DFT results

La4Pd3Ga (Pmm2), (001) surface, La-terminated, with Pd, Pd, La and La beneath and, on the other side, La-terminated, with Pd beneath by r2SCAN meta-GGA -> mean surface energy 0.70 J/m², mean tensile surface stress averaged over directions 1.3 N/m